r2SCAN meta-GGA gives monoclinic Tl₂Mg(SeO₄)₂·6H₂O (P2₁/c) a rms displacement at 298 K (Tl, a) of 0.186 Å, a rms displacement at 298 K (Tl, b) of 0.183 Å, a rms displacement at 298 K (Tl, c) of 0.189 Å, a rms displacement at 298 K (Mg, a) of 0.136 Å, a rms displacement at 298 K (Mg, b) of 0.134 Å and a rms displacement at 298 K (Mg, c) of 0.128 Å. r2SCAN meta-GGA predicts that monoclinic La₂N₂S (C2/c) has a rms displacement at 298 K (S, a) of 0.080 Å, a rms displacement at 298 K (S, b) of 0.088 Å and a rms displacement at 298 K (S, c) of 0.084 Å. r2SCAN+U gives rhombohedral Ni₂InSbO₆ (R3) a rms displacement at 298 K (Ni, c) of 0.067 Å, a rms displacement at 298 K (Ni, perpendicular to c) of 0.063 Å, a rms displacement at 298 K (In, c) of 0.065 Å, a rms displacement at 298 K (In, perpendicular to c) of 0.060 Å, a rms displacement at 298 K (Sb, c) of 0.054 Å and a rms displacement at 298 K (Sb, perpendicular to c) of 0.052 Å. r2SCAN+U gives orthorhombic MnFeGaO₄ (Imma) a rms displacement at 298 K (Ga, a) of 0.062 Å, a rms displacement at 298 K (Ga, b) of 0.070 Å, a rms displacement at 298 K (Ga, c) of 0.066 Å, a rms displacement at 298 K (O, a) of 0.072 Å, a rms displacement at 298 K (O, b) of 0.074 Å and a rms displacement at 298 K (O, c) of 0.073 Å. r2SCAN meta-GGA predicts that Zr5Pb3Si (P63/mcm) has a rms displacement at 298 K (Zr, c) of 0.075 Å, a rms displacement at 298 K (Zr, perpendicular to c) of 0.076 Å, a rms displacement at 298 K (Pb, c) of 0.079 Å, a rms displacement at 298 K (Pb, perpendicular to c) of 0.071 Å, a rms displacement at 298 K (Si, c) of 0.103 Å and a rms displacement at 298 K (Si, perpendicular to c) of 0.074 Å. r2SCAN meta-GGA gives Ca2HfS4 (Cmmm) a rms displacement at 298 K (S, a) of 0.091 Å, a rms displacement at 298 K (S, b) of 0.089 Å and a rms displacement at 298 K (S, c) of 0.085 Å. r2SCAN meta-GGA gives monoclinic Ca₁₁Fe₂N₁₀ (Cm) a rms displacement at 298 K (N, a) of 0.093 Å, a rms displacement at 298 K (N, b) of 0.094 Å and a rms displacement at 298 K (N, c) of 0.106 Å. r2SCAN meta-GGA predicts that 1:2 ordered perovskite barium magnesium niobium oxide has a rms displacement at 298 K (O, c) of 0.083 Å and a rms displacement at 298 K (O, perpendicular to c) of 0.083 Å. r2SCAN meta-GGA gives Ca2SnIrO6 (P21/c) a rms displacement at 298 K (Ca, a) of 0.080 Å, a rms displacement at 298 K (Ca, b) of 0.075 Å, a rms displacement at 298 K (Ca, c) of 0.085 Å, a rms displacement at 298 K (Sn, a) of 0.058 Å, a rms displacement at 298 K (Sn, b) of 0.056 Å and a rms displacement at 298 K (Sn, c) of 0.058 Å. r2SCAN meta-GGA predicts that tetragonal Sr₂Cu₃O₄Br₂ (I4/mmm) has a rms displacement at 298 K (Br, c) of 0.136 Å and a rms displacement at 298 K (Br, perpendicular to c) of 0.112 Å. r2SCAN meta-GGA gives trigonal potassium tellurate(IV) (P3̄) a rms displacement at 298 K (K, c) of 0.135 Å, a rms displacement at 298 K (K, perpendicular to c) of 0.151 Å, a rms displacement at 298 K (Te, c) of 0.107 Å, a rms displacement at 298 K (Te, perpendicular to c) of 0.118 Å, a rms displacement at 298 K (O, c) of 0.179 Å and a rms displacement at 298 K (O, perpendicular to c) of 0.156 Å. r2SCAN meta-GGA gives orthorhombic Sr₂Cu₂O₅ (Pbam) a rms displacement at 298 K (O, a) of 0.102 Å, a rms displacement at 298 K (O, b) of 0.096 Å and a rms displacement at 298 K (O, c) of 0.086 Å. r2SCAN meta-GGA predicts that Mn5Si3-type Zr₅Si₃ (P6₃/mcm) has a rms displacement at 298 K (Zr, c) of 0.067 Å, a rms displacement at 298 K (Zr, perpendicular to c) of 0.062 Å, a rms displacement at 298 K (Si, c) of 0.083 Å and a rms displacement at 298 K (Si, perpendicular to c) of 0.066 Å. r2SCAN meta-GGA predicts that monoclinic CuPt₂S₄ (P2/m) has a rms displacement at 298 K (Cu, a) of 0.102 Å, a rms displacement at 298 K (Cu, b) of 0.093 Å, a rms displacement at 298 K (Cu, c) of 0.115 Å, a rms displacement at 298 K (Pt, a) of 0.065 Å, a rms displacement at 298 K (Pt, b) of 0.062 Å and a rms displacement at 298 K (Pt, c) of 0.066 Å. r2SCAN+rVV10 predicts that monoclinic Tl₄ThTe₄ (C2/m) has a rms displacement at 298 K (Te, a) of 0.152 Å, a rms displacement at 298 K (Te, b) of 0.124 Å and a rms displacement at 298 K (Te, c) of 0.148 Å. r2SCAN meta-GGA predicts that monoclinic ordered TiGe₀.₂₅Si₀.₇₅ (P2₁/m) has a rms displacement at 298 K (Si, a) of 0.065 Å, a rms displacement at 298 K (Si, b) of 0.060 Å and a rms displacement at 298 K (Si, c) of 0.068 Å. r2SCAN+rVV10 gives tetragonal Ag₂ZnGeTe₄ (I4̄) a rms displacement at 298 K (Te, c) of 0.137 Å and a rms displacement at 298 K (Te, perpendicular to c) of 0.127 Å. r2SCAN meta-GGA gives LaYS3 (Pnma) a rms displacement at 298 K (S, a) of 0.091 Å, a rms displacement at 298 K (S, b) of 0.084 Å and a rms displacement at 298 K (S, c) of 0.089 Å. r2SCAN meta-GGA predicts that monoclinic yttrium oxyorthogermanate (C2/c) has a rms displacement at 298 K (O, a) of 0.096 Å, a rms displacement at 298 K (O, b) of 0.095 Å and a rms displacement at 298 K (O, c) of 0.100 Å. r2SCAN meta-GGA gives tetragonal ZrCo₂Si₂ (I4/mmm) a rms displacement at 298 K (Zr, c) of 0.068 Å, a rms displacement at 298 K (Zr, perpendicular to c) of 0.062 Å, a rms displacement at 298 K (Co, c) of 0.063 Å, a rms displacement at 298 K (Co, perpendicular to c) of 0.054 Å, a rms displacement at 298 K (Si, c) of 0.059 Å and a rms displacement at 298 K (Si, perpendicular to c) of 0.061 Å. r2SCAN meta-GGA gives AlP (P42/mnm) a rms displacement at 298 K (Al, c) of 0.085 Å, a rms displacement at 298 K (Al, perpendicular to c) of 0.092 Å, a rms displacement at 298 K (P, c) of 0.083 Å and a rms displacement at 298 K (P, perpendicular to c) of 0.088 Å. r2SCAN meta-GGA gives tetragonal LiUN₂ (I4₁/amd) a rms displacement at 298 K (Li, c) of 0.157 Å, a rms displacement at 298 K (Li, perpendicular to c) of 0.106 Å, a rms displacement at 298 K (U, c) of 0.057 Å, a rms displacement at 298 K (U, perpendicular to c) of 0.053 Å, a rms displacement at 298 K (N, c) of 0.082 Å and a rms displacement at 298 K (N, perpendicular to c) of 0.084 Å. r2SCAN+U predicts that ZnMnTi(PO4)3 (Cc) has a rms displacement at 298 K (Zn, a) of 0.083 Å, a rms displacement at 298 K (Zn, b) of 0.135 Å, a rms displacement at 298 K (Zn, c) of 0.126 Å, a rms displacement at 298 K (Mn, a) of 0.071 Å, a rms displacement at 298 K (Mn, b) of 0.072 Å and a rms displacement at 298 K (Mn, c) of 0.075 Å. r2SCAN meta-GGA gives calcium ferrite-type CaAl2O4 (Pnma) a rms displacement at 298 K (O, a) of 0.061 Å, a rms displacement at 298 K (O, b) of 0.059 Å and a rms displacement at 298 K (O, c) of 0.061 Å. r2SCAN+rVV10 gives CuGa2Cl8 (P21/c) a rms displacement at 298 K (Cl, a) of 0.190 Å, a rms displacement at 298 K (Cl, b) of 0.189 Å and a rms displacement at 298 K (Cl, c) of 0.175 Å. r2SCAN meta-GGA predicts that rhombohedral InAlO₃ (R3̄) has a rms displacement at 298 K (In, c) of 0.062 Å, a rms displacement at 298 K (In, perpendicular to c) of 0.060 Å, a rms displacement at 298 K (Al, c) of 0.062 Å, a rms displacement at 298 K (Al, perpendicular to c) of 0.059 Å, a rms displacement at 298 K (O, c) of 0.070 Å and a rms displacement at 298 K (O, perpendicular to c) of 0.065 Å. r2SCAN meta-GGA gives orthorhombic LaCrS₃ (Pnma) a rms displacement at 298 K (La, a) of 0.086 Å, a rms displacement at 298 K (La, b) of 0.067 Å, a rms displacement at 298 K (La, c) of 0.083 Å, a rms displacement at 298 K (Cr, a) of 0.076 Å, a rms displacement at 298 K (Cr, b) of 0.074 Å and a rms displacement at 298 K (Cr, c) of 0.072 Å. r2SCAN+U gives tetragonal AlCrSbO₆ (P4₂nm) a rms displacement at 298 K (Al, c) of 0.054 Å, a rms displacement at 298 K (Al, perpendicular to c) of 0.061 Å, a rms displacement at 298 K (Cr, c) of 0.047 Å, a rms displacement at 298 K (Cr, perpendicular to c) of 0.054 Å, a rms displacement at 298 K (Sb, c) of 0.045 Å and a rms displacement at 298 K (Sb, perpendicular to c) of 0.051 Å. r2SCAN+rVV10 predicts that monoclinic CuAuF₅ (C2/c) has a rms displacement at 298 K (Cu, a) of 0.144 Å, a rms displacement at 298 K (Cu, b) of 0.123 Å, a rms displacement at 298 K (Cu, c) of 0.096 Å, a rms displacement at 298 K (Au, a) of 0.134 Å, a rms displacement at 298 K (Au, b) of 0.121 Å and a rms displacement at 298 K (Au, c) of 0.099 Å. r2SCAN meta-GGA predicts that orthorhombic Cu₂GaF₆ (Pnnm) has a rms displacement at 298 K (F, a) of 0.143 Å, a rms displacement at 298 K (F, b) of 0.120 Å and a rms displacement at 298 K (F, c) of 0.132 Å. r2SCAN meta-GGA gives orthorhombic Sr₂SnS₃F₂ (Pnma) a rms displacement at 298 K (S, a) of 0.104 Å, a rms displacement at 298 K (S, b) of 0.109 Å, a rms displacement at 298 K (S, c) of 0.107 Å, a rms displacement at 298 K (F, a) of 0.105 Å, a rms displacement at 298 K (F, b) of 0.104 Å and a rms displacement at 298 K (F, c) of 0.104 Å. r2SCAN+U predicts that triclinic V₂Si₄O₁₁ (P1̄) has a rms displacement at 298 K (V, a) of 0.074 Å, a rms displacement at 298 K (V, b) of 0.073 Å, a rms displacement at 298 K (V, c) of 0.062 Å, a rms displacement at 298 K (Si, a) of 0.065 Å, a rms displacement at 298 K (Si, b) of 0.072 Å and a rms displacement at 298 K (Si, c) of 0.068 Å.